Calculated properties

DFT (PBE) run on tetragonal Li₄Rh₂ZnPb [No. 122] finished: magnetic moment = 0.0 μB/atom
r2SCAN+U run on monoclinic NiInF₆ [No. 13] (remark: the magnetic order is undecided) finished: magnetic moment = 0.0 μB/atom
DFT (PBE) run on hexagonal Sc₃Pt₄Al [No. 194] finished: magnetic moment = 0.0 μB/atom
DFT (r2SCAN) run on orthorhombic Sc₅NiTl₂Sn [No. 63] finished: magnetic moment = 0.0 μB/atom
DFT (r2SCAN) run on orthorhombic CsTcO(OH)F₂ [No. 57] finished: magnetic moment = 0.0 μB/atom
r2SCAN+U run on CsNiF4 [Pmma] finished: magnetic moment = 0.0 μB/atom
r2SCAN+rVV10 run on monoclinic Al(OH)F₂·H₂O [No. 12] finished: magnetic moment = 0.0 μB/atom
DFT (PBE) run on orthorhombic Ni₂SiP [No. 19] finished: magnetic moment = 0.0 μB/atom
DFT (PBE) run on monoclinic CeW₂CN₂ [No. 12] finished: magnetic moment = 0.0 μB/atom
DFT (r2SCAN) run on LiMnSe2 [P3m1] finished: magnetic moment = 1.0 μB/atom
DFT (r2SCAN) run on Ba3Pb2Bi2O12 [P4/mmm] finished: magnetic moment = 0.0 μB/atom
DFT (PBE) run on rhombohedral Na₁₂Zn₄As₃ [No. 160] finished: magnetic moment = 0.0 μB/atom
DFT (r2SCAN) run on monoclinic NaB₂PO₆ [No. 4] finished: magnetic moment = 0.0 μB/atom
r2SCAN+U run on tetragonal Fe₂PdO₄ [No. 141] finished: magnetic moment = 1.1 μB/atom
r2SCAN+U run on Li2MnBr4 [Cmmm] finished: magnetic moment = 0.0 μB/atom
DFT (PBE) run on cubic Fe₂CoGa [No. 215] finished: magnetic moment = 1.4 μB/atom [lab value: Fe2CoGa (L2_1, Fm-3m): saturation moment per atom = 1.27 μB]